Simulation summary

[HSE] N_O in a-InGaZnO4, mean over 3 sites with 2 In + 1 Ga + 1 Zn around the replaced O (remark: a learned potential made the glass; not checked against measurements, and a related check on crystals missed; a single hole may be bound too weakly): transition level below conduction band (+1/0) = 0.92 eV, transition level below conduction band (0/-1) = 0.85 eV, transition level above valence band (+1/0) = 1.56 eV, transition level above valence band (0/-1) = 1.63 eV